{"compound": "the reaction CH3CH2I* → CH3CHI* + H* on Ru(0001) precovered with 1.9 chd per nm²", "system": "1.59 nm² cell, chd: 1,3-cyclohexadiene", "method": "harmonic transition-state theory on RPBE//rev-vdW-DF2", "remark": "only an estimate, as no saddle converged; further bonds break past the saddle", "log10 of the forward rate constant in s⁻¹ at 200 °C": -2.6, "log10 of the forward rate constant in s⁻¹ at 300 °C": 0.2, "log10 of the forward rate constant in s⁻¹ at 400 °C": 2.1}